{"compound": "wurtzite GaN", "space_group": "P63mc", "system": "Cd on Ga's site next to In on Ga's site, charge +1, spin 1, about C1 symmetry, nucleus: Ga with 4 N at 1.94 Å, 3.9 Å from the atom with the most spin", "method": "HSE06 hybrid DFT", "⁶⁹Ga nuclear quadrupole coupling eQV_zz/h [MHz]": 9.76, "electric field gradient asymmetry parameter": 0.51, "N↑ − N↓ in the atom's Voronoi cell [electrons]": -0.005, "PAW-sphere s spin population of the atom [electrons]": -0.005, "integrated p spin density inside the atomic PAW sphere [electrons]": -0.006, "integrated d spin density inside the atomic PAW sphere [electrons]": 0.009}